{"compound": "(11-20) MgCdSSe surface", "space_group": "#156", "system": "12.5 Å thick layer", "method": "DFT (PBEsol)", "specific surface energy [J m-2]": 0.4}
{"compound": "(11-20) BeTiB surface", "space_group": "#187", "system": "9.8 Å thick layer", "method": "PET-OMAD-S (machine-learned potential)", "specific surface energy [J m-2]": 3.4}
{"compound": "(11-20) ZrNbN2 surface", "space_group": "#187", "system": "6.1 Å thick layer", "method": "DFT (PBE)", "specific surface energy [J m-2]": 2.3}
{"compound": "(11-20) BaNa9 surface", "space_group": "#187", "system": "5.8 Å thick layer", "method": "WC", "remark": "doubtful: it includes the strain energy of another functional's geometry", "specific surface energy [J m-2]": 0.4}